Computed values

PBEsol on HSE06 geometries gives a substitutional indium dopant in Si (charge 0, spin 1/2, about Cs symmetry, nucleus: Si with 3 Si at 2.33 Å and 1 In at 2.60 Å, with the most spin) (remark: the cell is far too small for this state; the isotropic part lacks core polarization) an isotropic part of the ²⁹Si hyperfine tensor of -15.7 MHz and an anisotropic part b of the silicon-29 hyperfine interaction (where A∥ = a + 2b) of -11.8 MHz. rev-vdW-DF2//PBE0-D3(BJ) gives the gas-phase reaction Al(CH3CH(CH3)O)(CH3)2 → Al(CH3CH(CH3)O)(CH3) + CH3 (remark: not checked against measurements) a ΔH_rxn at 298 K of 326.6 kJ mol⁻¹.